Simulation summary

At the EAM (force field) level, FeCu3 (P4/mmm) (+1.2% biaxial strain in the (001) plane) (remark: doubtful) shows an E_strained − E_unstrained of 0.770 meV per atom and a mean biaxial stress (tension positive) of 0.799 GPa.